First-principles data

Q: What does ωB97M-V//ωB97X-D3(BJ) give for gaseous Se(NH2)(NEtMe) (name: amido(ethylmethylamido)selenium) (remark: the ion is at best metastable)?
A: The Se-centred 4p character of the orbital holding the additional electron in the fragmented anion is 84 %, the N-centred 2p character of the orbital holding the additional electron in the fragmented anion is 12 % and the r_rms of the excess-electron orbital (fragmented anion) is 1.8 Å.